Computed values

| crystal | space group | system | theory | work function [eV] | expt. |
|---|---|---|---|---|---|
| Hf3Ge(120) | P42/n | - | r²SCAN | 3.76 | - |
| beta-Sn | I41/amd | (001) surface | r²SCAN | 4.18 | Sn (I41/amd): work function = 4.4 eV (clean surface in vacuum) |
| Ni2InO4(100) | Fd-3m | - | r²SCAN | 5.32 | - |
| Zr6ReOs2(110) | I4/mcm | - | r²SCAN | 3.14 | - |
| WMo2Tc3Al | P4/mmm | (110) surface | r²SCAN | 4.75 | - |
| ScTi2Ru3(11-21) | P-3m1 | - | r²SCAN | 3.63 | - |
| Ta2WTc | Fm-3m | (331) surface | r²SCAN | 4.36 | - |
| Sc4Zr5(01-18) | R-3m | - | r²SCAN | 3.59 | - |
| Fe2CoAl(010) | Immm | - | r²SCAN | 4.90 | - |
| Nb6IrSi | Pm-3 | (210) surface | r²SCAN | 4.10 | - |
| Y2BC2(001) | I4/mmm | - | PBEsol | 2.97 | - |
| Co7Ni8Ga | Cmmm | (041) surface | r²SCAN | 4.91 | - |
| Ni2Al3Ge(311) | Pn-3m | NSP calculation | r²SCAN | 4.33 | - |
| ZrNb2C3(01-12) | P-3m1 | - | r²SCAN | 3.46 | - |
| VW2Si6(112) | I4/mmm | - | r²SCAN | 4.09 | - |
| NiRuAl2(111) | P4/mmm | NSP calculation | r²SCAN | 4.81 | - |